Simulation summary

* c-BN, Ti<sub>i</sub>, electrically neutral, 1x10^20 defects/cc: r²SCAN + T-matrix and Boltzmann transport (remark: this method missed its lab check) lattice thermal conductivity at room temperature with a boundary scattering length of 20 nm 46.3 W/m-K, lattice thermal conductivity at room temperature with a boundary scattering length of 100 nm 93.2 W/m-K, lattice thermal conductivity at room temperature with a boundary scattering length of 1000 nm 153 W/m-K
* pristine Al(111) surface, reaction OH* → O* + H* (ligand's decomposition on a metal; following H2O → OH* + H), 1.10 nm² slab cell: rev-vdW-DF2//r²SCAN+rVV10 (remark: not checked against measurements) energy change of the reaction -0.54 eV, reaction energy into the product at the optimal site identified -0.90 eV
* net deposition reaction ZrBr<sub>4</sub> (g) + 8 SiH<sub>3</sub>Cl (g) -> ZrSi<sub>2</sub> (s) + 2 SiBr<sub>2</sub> (g) + 4 SiCl<sub>2</sub> (g) + 12 H<sub>2</sub> (g): r²SCAN+rVV10//rev-vdW-DF2 (remark: this method missed its lab check, putting depositions too far uphill) electronic energy of reaction 10.27 eV, reaction free energy ΔG(T = 200 °C, p<sub>i</sub> = 1 bar for each gas) 4.43 eV, reaction free energy ΔG(T = 300 °C, p<sub>i</sub> = 1 bar for each gas) 3.35 eV, reaction free energy ΔG(T = 400 °C, p<sub>i</sub> = 1 bar for each gas) 2.26 eV
* ferroelectric orthorhombic HfO<sub>2</sub>, Sc<sub>Hf</sub>, total magnetic moment 1 μB for q = 0 and 0 μB for q = -1: HISS (remark: the same atoms are lower as another defect; such values missed their lab check) vertical transition energy for radiative electron capture, initial charge state 0 4.26 eV, vertical optical transition energy for hole ionization at q = 0 2.71 eV
* short-circuited Mo(110)/Pca2_1-ZrO<sub>2</sub>(001)/Mo(110) heterostructure, 8 cation planes thick, bcc Mo strained to fit the film, abrupt single-domain model, polarization counted from cubic fluorite, with 1 O added for each outermost cation at its top interface, polarized away from the top interface: PBEsol on r²SCAN+rVV10 geometries (remark: not checked against measurements; an energy is sensitive to the k-mesh; includes any change in the interface's reconstruction) uncorrected change in energy on oxygen uptake by the stoichiometric interface, with O<sub>2</sub> at 0 K as reference -3.75 eV per O added
* HfO<sub>2</sub>:Sc (Pca2₁, 12.5% cation-site substitution, 3.12% of O sites vacant for charge balance), (111) layer under equibiaxial strain of -2%, one Hf<sub>28</sub>Sc<sub>4</sub>O<sub>62</sub> special quasi-random cell, domain-wall-free switching through Pbcm with oxygen displaced across the cation layers: r²SCAN+rVV10 (remark: this method missed its lab check; includes an atom's hop to another site; real films switch at far lower fields) E<sub>c</sub> (intrinsic, max. path slope, forward) 20.8 MV/cm, intrinsic switching field from the maximum slope of the energy path, backward 22.0 MV/cm
* ZrHfO<sub>4</sub> [No. 7], V<sub>O</sub>–Ta<sub>Hf</sub> center, polar orthorhombic phase, Hf and Zr in alternate (001) planes, charge -3, on the O site with 2 Zr at 2.04 to 2.16 Å and 1 Hf at 2.13 Å, atom: Ta with 5 O at 2.07 to 2.49 Å and 1 Zr at 2.79 Å, part of the defect: HSE06 ΔSCF on r²SCAN geometries (remark: such values missed their lab check, which had only other elements; the frozen core may make Ta's shifts 10 to 20% too large) ΔE<sub>B</sub>(Ta 4f) relative to Ta_Hf (q = +1) -5.04 eV
* Na-doped monoclinic ZrO<sub>2</sub> (P21/c) with Na on 6.25% of cation sites and charge-compensating vacancies on 4.69% of O sites, stress-free, Zr<sub>30</sub>Na<sub>2</sub>O<sub>61</sub> SQS supercell, one configuration: r2SCAN tr(ε^S)/3 (static, relative) 19.3, ε<sub>min</sub>^S (static, smallest principal value) 16.6, intermediate principal clamped static permittivity ε^S 20.2, highest principal static relative permittivity at constant strain 21.0
* intergranular diffusion of O along the Σ9 (114)[1-10] symmetric tilt boundary in fcc Au: r2SCAN (remark: this method missed its lab check) E<sub>m</sub>(O_i) along [1-10] 0.26 eV, E<sub>m</sub>(O_i) along [22-1] 0.74 eV
* monolayer H-WTe2 on a polar monolayer of α-In2Se3, 2×2 on √3×√3 cells, rotated by 30°, the polar layer strained to fit, as the polar layer's dipole switches from away from H-WTe2 to toward it: rev-vdW-DF2 (remark: not checked against measurements; rough, as the gap is nearly or fully closed; sensitive to the choice of valence shells) energy change ΔE 2.05 meV Å⁻²
* the reaction CH3CC* → CH2CC* + H* on Al-terminated Ni2Al3(10-11): rev-vdW-DF2 (remark: not checked against measurements) reaction energy with each species adsorbed separately -0.05 eV
* reaction Cu(hfac)(cod)* → Cu(cyclo[CH2CH2CHCHCH2CHCHCH])(hfac)* + H* on Al-terminated θ-CuAl2(001) precovered with 15.9 Al per nm², 1.83 nm² cell, cod: 1,5-cyclooctadiene, hfac: hexafluoroacetylacetonate: harmonic transition-state theory on r²SCAN+rVV10//rev-vdW-DF2 (remark: the same calculation in rev-vdW-DF2 missed its lab check on clean surfaces' barriers; the surface itself rearranges; may be too fast, as any rise to the separated fragments isn't counted) log10(k<sub>f</sub>/s⁻¹) at 200 °C -2.6, log10(k<sub>f</sub>/s⁻¹) at 300 °C 0.2, log10(k<sub>f</sub>/s⁻¹) at 400 °C 2.2
* otherwise adsorbate-free InP(110) surface, reaction Ga(C2H5)2* → GaC2H5* + H* + C2H4(g) (β-hydride elimination; the group's β H atom goes to a surface In atom that is bonded to its site) at two bonded surface atoms (In-H and P-Ga(C2H5)2), 1.47 nm² slab cell: RPBE//r²SCAN+rVV10 (remark: not checked against measurements) overall reaction energy, products separated 1.25 eV, ΔE<sub>r</sub> to the adsorbed product state, prior to desorption 1.54 eV, product desorption energy -0.29 eV
* bare bixbyite Y2O3(111), reaction YCl3(py)* + pyridine(g) → YCl3(py)2* (py = pyridine) at a top Y atom (originally bonded to 5 O), 1.94 nm² cell: ωB97M-V//r²SCAN+rVV10 (remark: not checked against measurements; a state may be metastable) ΔE<sub>rxn</sub> for the ligand-uptake step -0.68 eV
* rutile GeO<sub>2</sub>, Si<sub>Ge</sub>–Al<sub>Ge</sub> center, charge 0, spin 1/2, about Cs symmetry, nucleus: O with 2 Ge at 1.85 to 1.87 Å and 1 Al at 1.91 Å, 2.7 Å from the atom with the most spin, mean of 2 alike: HSE06 oxygen-17 hyperfine interaction tensor eigenvalue closest to zero 0.20 MHz, oxygen-17 hyperfine interaction tensor eigenvalue with the middle absolute value 0.29 MHz, oxygen-17 hyperfine interaction tensor eigenvalue farthest from zero -14.0 MHz, A<sub>iso</sub>^core(¹⁷O) 3.73 MHz
* MgO [Fm-3m], Ni on Mg's site, in its lowest form at each charge: DD-r²SCAN (remark: the supercell may bias an open shell's anisotropy; not checked against measurements) dE_f/dε for biaxial strain in the (001) plane, tension positive, q = 0 5 meV/%, strain derivative of the defect formation energy under uniaxial tension along [110], charge state 0 2 meV/%
* hydroxylated α-cristobalite SiO<sub>2</sub>(101) (single silanols, 4.9 OH/nm²), band of the Si-O stretch of OH bonded to Si (one mode per cell) at the reacting site after the step O-Hf(C5H5)(NMe2)(OH)* + H2O → O-Hf(C5H5)(OH)2* + HNMe2 (earlier: HfCp(NMe2)3 binds at O-H and loses NMe2 as HNMe2, then H2O replaces the grafted group's NMe2 with OH, releasing HNMe2), lateral cell size 1.6 nm²: r²SCAN+rVV10 (remark: such values missed their lab check in r2SCAN+rVV10; the product may have lower forms) band position (harmonic approximation) 949 cm-1, harmonic wavenumber after deuteration (H → D) 948 cm-1
* the reactant complex of the gas-phase protolysis Hf(OH)3I + H2O → Hf(OH)4 + HI, singlet: r²SCAN-D4//ωB97X-D3(BJ) (remark: not checked against measurements) ΔH(298 K) relative to separated reactants -60.9 kJ/mol
* zircon-type HfSiO<sub>4</sub>, Ni<sub>Hf</sub>, charge -2, spin 1, about C2v symmetry, nucleus: O with 1 Si at 1.61 Å, 1 Hf at 2.16 Å and 1 Ni at 2.20 Å, 2.2 Å from the atom with the most spin, mean of 2 alike: r²SCAN on HSE06 geometries (remark: the sign means little, as η is near 1) quadrupolar coupling constant χ of oxygen-17 -2.66 MHz
* V_N + 2H defect close to the interface of SiO<sub>2</sub> on the polar faces of Al<sub>0.25</sub>Ga<sub>0.75</sub>N, 1.3 Å deep in Al<sub>0.25</sub>Ga<sub>0.75</sub>N, measured from interface 1, its cation face (0001) adjoining SiO<sub>2</sub>: HSE06 (remark: one site in one model; its depth differs with its charge) total spin moment in charge state -3 0.00 Bohr magnetons
* polar Pca2_1 Hf<sub>0.5</sub>Zr<sub>0.5</sub>O<sub>2</sub>(001) slab between the O faces of two RuO<sub>2</sub>(100) electrodes shorted together, 8 cation planes thick, ordered alloy, rutile RuO2 strained to fit the film, abrupt single-domain model, polarization counted from cubic fluorite, with 1/2 N added for each outermost cation at its top interface, polarized toward the top interface: r²SCAN+rVV10 (remark: not checked against measurements) film-center-to-bulk ratio of out-of-plane polarization 96 %
* corundum (Al<sub>2</sub>O<sub>3</sub>), Hg<sub>Al</sub>, charge +1, spin 1, about C3 symmetry, nucleus: Al with 6 O at 1.83 to 2.03 Å, 2.82 Å from the atom with the most spin: r²SCAN on HSE06 geometries quadrupole coupling constant C<sub>Q</sub>(²⁷Al) 5.22 MHz, N↑ − N↓ in the atom's Voronoi cell -0.005 electrons
* gaseous CHFBrI, name: bromofluoroiodomethane: binary-encounter-Bethe (BEB) theory on G0W0 levels//ωB97X-D3(BJ) (remark: not checked against measurements) 12 eV total electron ionisation (EI) cross-section 0.836 Å², 15 eV total electron ionisation (EI) cross-section 2.75 Å², 20 eV total electron ionisation (EI) cross-section 5.56 Å², 30 eV total electron ionisation (EI) cross-section 9.29 Å², 50 eV total electron ionisation (EI) cross-section 12.0 Å², 70 eV total electron ionisation (EI) cross-section 12.4 Å²
* reactant complex of the gas-phase ligand exchange SiH2(CH2CH3)(N(CH3)2) + Zn(C2H5)2 → SiH(CH2CH3)2(N(CH3)2) + ZnH(C2H5), multiplicity = 1: PW6B95-D3(BJ)//ωB97X-D3(BJ) (remark: not checked against measurements) ΔH(298 K) relative to separated reactants -25.9 kJ/mol
* amorphous Ga-Zn-O with Ga:Zn = 1:2, Ga atom (bonded to 4 O at 1.81 to 1.87 Å), defect-free quenched configuration #7: r²SCAN with semicore states (remark: such values missed their lab check; a learned potential made the glass) ⁷¹Ga QCC (C_Q) 12.7 MHz
* HCO adsorbed on the Mo(110) surface precovered with 1.7 × 10^14 C<sub>6</sub>H<sub>6</sub>/cm², simulation cell of 1.75 nm² in the surface plane: r²SCAN+rVV10//rev-vdW-DF2 (remark: the same calculation in rev-vdW-DF2 missed its lab check on clean surfaces; the clean surface's cell may differ in width) change in adsorption energy relative to the clean surface (positive = weaker binding) -0.03 eV
* Al-adatom (2 × 2) structure of the clean AlN(000-1) surface, reaction AlCl3(g) → AlCl2* + Cl* (dissociative adsorption; AlCl2 goes to the N rest atom and Cl to the Al adatom) at an adatom and the nearest rest atom (bare Al and bare N), periodic cell with a 1.00 nm² cross section: r²SCAN+rVV10 (remark: so low a frequency is only rough) TS imaginary frequency (lower bound) 147 cm-1
* short-circuited Mo(110)/Pca2_1-HfO<sub>2</sub>(001)/Mo(110) heterostructure, 8 cation planes thick, bcc Mo strained to fit the film, abrupt single-domain model, polarization counted from cubic fluorite, with 1/2 O removed and 1/2 N added for each outermost cation at its top interface, polarized away from the top interface, planes counted from the interface that the polarization points away from: r²SCAN+rVV10 (remark: not checked against measurements) out-of-plane polar off-centering of cations relative to anions in cation plane 2 0.28 angstrom, out-of-plane polar off-centering of cations relative to anions in cation plane 3 0.29 angstrom, out-of-plane polar off-centering of cations relative to anions in cation plane 4 0.30 angstrom, out-of-plane polar off-centering of cations relative to anions in cation plane 5 0.30 angstrom, out-of-plane polar off-centering of cations relative to anions in cation plane 6 0.30 angstrom, out-of-plane polar off-centering of cations relative to anions in cation plane 7 0.31 angstrom
* 6-coordinate surface site on α-AlF<sub>3</sub>(01-12), ligand transfer F* + HCl → Cl* + HF, which hands Cl to a top Al atom (originally bonded to 6 F), lateral cell area of 1.92 nm²: RPBE//r²SCAN+rVV10 (remark: r2SCAN+rVV10 missed its lab check on barriers; a higher saddle may lie on the way; a lower path may exist; a more strongly bound state lies off this path; the barrier may be largely the molecule's release from another site; the saddle may be that of another motion) overall energy barrier, desorption included (largest energy rise from any state to any later state) 0.98 eV
* monoclinic ZrO2 [P21/c], Pd on Zr's site, net spin 1 μB at charge -3 and 0 μB at charge -4: r2SCAN (remark: it has rearranged away from the named sites; a lower electronic state was found; one vibration describes it poorly; the host also self-traps holes; such values missed their lab check) emission FWHM at 0 K for hole capture in charge state -4 0.39 eV
* N_O near the a-Al<sub>2</sub>O<sub>3</sub>/a-InGa<sub>3</sub>Zn<sub>2</sub>O<sub>8</sub> interface, 2.5 Å into the amorphous InGa3Zn2O8 from interface 1, at a site bonded to 2 Ga + 2 Zn, Fermi level at the VBM of amorphous InGa3Zn2O8, against N2 molecules and O2 molecules: HSE06 (remark: one site in one model; includes a wider rearrangement of the stack; not converged with the cell's size; an unsure charge correction; not checked against measurements) defect formation energy in charge state +5 -7.01 eV, defect formation energy in charge state +4 -4.20 eV, defect formation energy in charge state +3 -1.81 eV, defect formation energy in charge state +2 0.17 eV
* initially bare W(110), then modified (added H: 1.2 per nm²), recoil ejection of H from the surface, kick along the outward normal to the H atom, which has 3 H-W bonds to the surface and is outermost, 0.85 nm² cell at 0 K: r2SCAN average H-W bond length to the surface before the kick 2.01 angstrom, net atomic charge from Bader analysis of the H atom about to be kicked -0.44 e, average Bader charge on the bonded W neighbours prior to recoil 0.07 e